r2SCAN+D3(BJ) gives HfNbPtS6 (space group P3m1, #156) (uniaxial strain ∥ [11-20]: +2%, transverse dimensions constant) a R(589 nm) of 36.03 %, a 589 nm refractive index of 3.692, an optical extinction coefficient at a wavelength of 589 nm of 1.034, a 193 nm refractive index of 2.143 and an optical extinction coefficient at a wavelength of 193 nm of 1.815.
DFT-PBEsol predicts that MnRhCoGe (space group F-43m, #216) (uniaxial strain ε = +2% along [111]) has a D(E) averaged from about 0.2 eV below to about 0.2 eV above EF of 0.280 states/eV per atom, an average vF of 5.833 10⁵ m/s, a DOS spin polarization near EF of 87.20 %, a maximum local spin moment of 3.333 μB, a magnetocrystalline anisotropy per atom (positive favours an easy axis over an easy plane) of 0.017 meV/atom and a MAE density (easy axis if positive) of 0.210 MJ/m³.
evGW@r2SCAN predicts that TeAsI (space group P2_1/m, #11) (+1.2% biaxial strain parallel to (100)) has a calculated band gap Eg of 1.43 eV.
DFT (r2SCAN) gives cubic perovskite barium zirconium oxide ((110) plane strained biaxially by -3%, remaining dimensions unchanged) an average electron effective mass of 0.49 m_0.
DFT-PBEsol gives Pb2Al2O5 (space group Immm, #71) an average volume per atom of 20.4 Å³/atom.
PET-OMat-S (machine-learned potential) gives Sr2PdPtAu2Al4 (space group Amm2, #38) a formation energy from the elements of -0.76 eV per atom.
r2SCAN+D3(BJ) predicts that W2MoS4Te2 (space group Cm, #8) has a hole effective mass (harmonic mean over directions) of 0.838 m_0.
HISS gives C6H4BCl3N2Se (space group C2/m) (at 4.5 GPa) a calculated band gap Eg of 2.04 eV.
DFT (r2SCAN) predicts that MnNiF6 (space group R-3, #148) has an average electron effective mass of 4.18 m_0.
r2SCAN+SOC predicts that NiPtO4 (space group P-3m1, #164) (uniaxial strain ∥ [0001]: -3%, transverse dimensions constant) has a hole effective mass (harmonic mean over directions) of 2.489 m_0.
MS0 predicts that TiOI2 (space group R3m) (remark: doubtful: it includes the strain energy of another functional's geometry) has a formation energy from the elements of -1.37 eV per atom.
DFT (r2SCAN) gives La2WO6 (space group Pmn21) (-2.25% biaxial strain in the (001) plane) a lowest optical-branch frequency at the BZ center (negative for an imaginary mode) of 39.62 cm⁻¹, an average high-frequency dielectric constant of 4.352 and a static refractive index n(0) averaged over directions of 2.086.
hybrid DFT (HSE06) predicts that Pb3STeSe (space group C2/m, #12) (-1.2% biaxial strain parallel to (100)) has a calculated minimum direct energy gap of 0.853 eV, a hole effective mass (harmonic mean over directions) of 0.135 m_0, an E_strained − E_unstrained of 1.830 meV/atom and a mean in-plane stress (negative in compression) of -0.829 GPa.
rev-vdW-DF2 gives GaAs3Sb4Se4Te8 (space group Pm, #6) an average distance from the As site to its 6 nearest neighbors of 2.891 Å.
hybrid DFT (HSE06) predicts that In4GaN5 (space group I4/m) (-0.8% uniaxial strain along [100]) has an average volume per atom of 11.9 Å³/atom.
AM05+U+SOC gives CaMnSb2 (space group P4/nmm, #129) a magnetic moment per atom of 0.00 Bohr magnetons per atom.
hybrid DFT (HSE06) predicts that Ba5SSe4 (space group Immm, #71) has an average volume per atom of 35.7 Å³/atom.
DFT-PBEsol gives MnAl2GeO6 (space group R3) (on the lattice of MnAl2SnO6) a bulk elastic modulus of 160 GPa.
DFT (r2SCAN) predicts that NpPd2Si2 (space group I4/mmm, #139) ((110) plane strained biaxially by +3.6%, remaining dimensions unchanged) (remark: not the ground state) has a D(E) averaged from about 0.2 eV below to about 0.2 eV above EF of 0.733 states/eV per atom, a DOS spin polarization near EF of 6.77 %, a maximum local spin moment of 3.755 μB, an E_strained − E_unstrained of 40.63 meV/atom and a mean in-plane stress (negative in compression) of 9.364 GPa.
DFT (LDA) gives cubic strontium titanium trioxide (space group Pm-3m, #221) (remark: doubtful) a total-energy difference E − E_P4mm of -0.02 meV/atom.
LDA+U gives BaNiTe2O8 (space group R-3, #148) (parallel spins) a magnetic moment per atom of 0.17 Bohr magnetons per atom.
PET-MAD-S 1.6 (machine-learned potential) predicts that Pd2Ge (space group I4/mmm, #139) (remark: doubtful: it relaxed to a cell whose proportions differ from the given one's by over 8%) has a Hill-averaged shear modulus GH of 29.90 GPa, a Young's modulus (Voigt–Reuss–Hill average) of 83.72 GPa, a total-energy difference E − E_P-62m of 47.12 meV/atom, a VRH Poisson's ratio of 0.400, a polycrystalline longitudinal sound velocity of 4.288 km/s and a polycrystalline shear wave velocity of 1.752 km/s.
RPA@r2SCAN predicts that Te2Se (space group P6_3mc, #186) (relaxed from Cmc2_1) has a formation energy from the elements of 0.08 eV per atom.
rVV10 gives TiMoTaSe6 (space group P3m1, #156) a formation energy from the elements of -0.71 eV per atom.